Computed values

DFT (r2SCAN) run on rubidium tetrafluoroberyllate in Pnma finished: electronic contribution to the dielectric constant = 2.00, ionic part of the relative permittivity = 4.18, refraction index = 1.42, linear birefringence = 0.004, normal-incidence reflectivity from ε_∞ = 0.030, electronic polarisability = 6.81 Å³ per formula unit [experimental value: refractive index = 1.383]
r2SCAN and HSE06 run on V4O5(AsO4)2 in P1 finished: electronic contribution to the dielectric constant = 4.71, ionic part of the relative permittivity = 7.35, refraction index = 2.17, linear birefringence = 0.179, normal-incidence reflectivity from ε_∞ = 0.136, electronic polarisability = 27.6 Å³ per formula unit
hybrid DFT (HSE06) run on Ta(NH3)3F5 in P21/c finished: electronic contribution to the dielectric constant = 2.40, refraction index = 1.55, linear birefringence = 0.032, normal-incidence reflectivity from ε_∞ = 0.047, electronic polarisability = 11.1 Å³ per formula unit
DFT (r2SCAN) run on BaZnPF in P4/nmm finished: electronic contribution to the dielectric constant = 6.39, ionic part of the relative permittivity = 9.49, refraction index = 2.53, linear birefringence = 0.590, normal-incidence reflectivity from ε_∞ = 0.188, electronic polarisability = 12.5 Å³ per formula unit